{"compound": "Ta(NtBu)(NEt2)3 adsorbed on TiN(111), with a full layer of O in the places of the next N", "system": "molecular adsorbate, areal density 0.68 nm⁻²", "method": "vdW-DF2", "remark": "an idealized termination; a bond of the surface opens", "shortest N-Ti bond length between adsorbate and surface [Å]": 2.14}